- Fe$_{4}$InSb$_{12}$ (Im-3, no. 204): r²SCAN sizes of spin moments (with spin-orbit coupling, Fe) 1.73 μB
- Ca2ScNpN4 (P2/m): r²SCAN volume 13.9 Å³ per atom
- Ba$_{2}$Cu$_{2}$RhF$_{12}$ (P-1, no. 2): r2SCAN+U formation energy -2.72 eV per atom
- Sc4CuAu2Ga (R-3m): r²SCAN quadrupole coupling size (Ga) 1.78 MHz, highest NQR line (Ga) 0.889 MHz
- Zn$_{2}$Ni$_{3}$O$_{8}$ (P6$_{3}$mc, no. 186): r2SCAN+U nearest neighbours (Ni–O) 1.84 Å, nearest neighbours (Zn–O) 1.89 Å
- La$_{6}$PSe$_{3}$S$_{2}$ (C2/m, no. 12): r2SCAN+rVV10 permittivity at 633 nm (ε1) -0.34, permittivity at 633 nm (ε2) 1.8
- Y$_{3}$Cu$_{4}$P$_{4}$O$_{2}$ (I4/mmm, no. 139): r²SCAN elastic constant (C11) 216 GPa, elastic constant (C12) 57.2 GPa, elastic constant (C13) 69.8 GPa, elastic constant (C33) 142 GPa, elastic constant (C44) 38.0 GPa, elastic constant (C66) 54.9 GPa
- Ta5Mn4Rh (P4/mmm): r²SCAN colour CIELAB (L*) 80, colour CIELAB (a*) 0.00, colour CIELAB (b*) 0.00, colour CIELAB (C*) 0.00
- FrNa$_{2}$NbS$_{4}$ (I-42m, no. 121): r2SCAN+rVV10 hole mass (in the ab plane) 1.6 m_e, hole mass (along c) 3.5 m_e
- AgIn8Ga2 (Immm): r²SCAN plasma frequency 7.51 eV, rms Fermi velocity 11.1 ×10⁵ m/s, resistivity times mean free path 10.0 ×10⁻¹⁶ Ω m², lowest plasma frequency 7.41 eV, highest plasma frequency 7.69 eV, resistivity times mean free path along best axis 9.52 ×10⁻¹⁶ Ω m²
- Sc$_{5}$PtAu$_{2}$ (Pbam, no. 55): r²SCAN electrons per atom (filled shells, Sc 3d) 1.9, band centre from the Fermi level (filled shells, Sc 3d) -1.94 eV, electrons per atom (filled shells, Pt 5d) 8.9, band centre from the Fermi level (filled shells, Pt 5d) -4.09 eV, electrons per atom (filled shells, Au 5d) 9.5, band centre from the Fermi level (filled shells, Au 5d) -5.22 eV
- LaScZn$_{2}$Al$_{2}$ (P-3m1, no. 164): r²SCAN nearest neighbours (Zn–Al) 2.55 Å, nearest neighbours (Sc–Zn) 2.93 Å, nearest neighbours (La–Al) 3.35 Å
- C$_{6}$H$_{10}$Cu$_{2}$N$_{20}$ (P2$_{1}$/c, no. 14): r2SCAN+rVV10 mean electron effective mass 25.00 electron masses
- Cs$_{2}$CeBr$_{2}$Cl$_{4}$ (I4/mmm, no. 139): r2SCAN+rVV10 hole mass (in the ab plane) 2.6 m_e, hole mass (along c) 1.4 m_e
- Ba$_{2}$Pt$_{4}$ZnSn$_{3}$ (P-4m2, no. 115): r²SCAN quadrupole coupling size (Zn) 12.5 MHz, highest NQR line (Zn) 3.74 MHz
- Hf$_{2}$Ni$_{3}$Ag (P4mm, no. 99): r²SCAN formation energy -0.31 eV per atom
- CaSeBr (C2/m): r2SCAN+rVV10 field gradient Vzz (Ca) 0.60 ×10²¹ V/m², field gradient's asymmetry (Ca) 0.75, quadrupole coupling size (Ca) 0.589 MHz, highest NQR line (Ca) 0.119 MHz, field gradient Vzz (Se) 60.3 ×10²¹ V/m², field gradient's asymmetry (Se) 0.05
- insoluble anhydrite (CaSO$_{4}$): HSE calculated band gap 8.09 eV
- Ba$_{2}$Mg$_{4}$InGe$_{3}$ (P-4m2, no. 115): r²SCAN absorption of a small sphere in water (400 to 700 nm) 11 μm²/μm³, absorption of a small sphere in water (700 to 1350 nm) 8.4 μm²/μm³
- CsRb$_{3}$Cd$_{2}$Pb$_{2}$ (Pm, no. 6): r2SCAN shifted to the HSE06 gap refractive index at 589 nm (at 49° from a) 3.82, refractive index at 589 nm (along b) 3.94, refractive index at 589 nm (at 33° from c) 2.20
- Ni$_{2}$Pt (Cm, no. 8): r²SCAN sizes of spin moments (with spin-orbit coupling, Ni) 0.90 μB, sizes of spin moments (with spin-orbit coupling, Pt) 0.31 μB, net spin moment (with spin-orbit coupling) 1.96 μB per formula unit
- BaSr$_{2}$(BO$_{3}$)$_{2}$ (C2/m, no. 12): r²SCAN calculated least direct gap 3.59 eV
- Hf$_{2}$ZrSi (Cmcm, no. 63): r²SCAN states at Fermi level with spin-orbit coupling 0.72 per eV per atom, cohesive energy with spin-orbit coupling 6.11 eV/atom
- AgBi2InSe5 (Cmc21): r2SCAN+rVV10 calculated least direct gap 0.93 eV, calculated band gap with spin-orbit coupling 0.64 eV